* Cd3Mn2Te5 (Cm), As(Te) (site 3 of 5), 1 in 15: DFT-PBE cell length a 7.954 Å, b 4.594 Å, c 18.69 Å, average nearest-neighbor distance at the 4-coordinate dopant site 2.540 Å, relative variation of the volume per atom -2.381 %
* Zr2GeSiO8 (P-4m2): DFT-PBEsol cell length a 5.920 Å, c 8.397 Å
* ordered Hf0.5Ti0.5O2 (Pmma): DFT-PBEsol cell length a 3.885 Å, b 3.872 Å, c 10.02 Å
* ordered MoSe0.5Te1.5 (P-6m2): rev-vdW-DF2 cell length a 3.476 Å, c 27.61 Å